Simulation summary

Formula & Case & Functional & Remark & Result \\
\hline
the reaction Ru(Me-amd)2(CO)2* + O* → Ru(CH3NC(CH3)NCH2)(Me-amd)(CO)2* + OH* on Ru(0001) & Me-amd: N,N'-dimethylacetamidinate & harmonic transition-state theory on rev-vdW-DF2 & this method missed its lab check on barriers & log10(kf/s⁻¹) at 200 °C, per site at unit coverages -2.5; log10(kf/s⁻¹) at 300 °C, per site at unit coverages 0.3; log10(kf/s⁻¹) at 400 °C, per site at unit coverages 2.3; log10 of the reverse reaction rate per site in s⁻¹ at unit coverages and 300 °C -6.0 \\
decomposition of surface-bound AlF2 to surface-bound AlF and fluorine adatom on Mo(110) & - & harmonic transition-state theory on rev-vdW-DF2 & this method missed its lab check on barriers & log10(kf/s⁻¹) at 200 °C 7.6; log10(kf/s⁻¹) at 300 °C 8.5; log10(kf/s⁻¹) at 400 °C 9.1; log10 of the reverse reaction rate per site in s⁻¹ at unit coverages and 300 °C 9.9 \\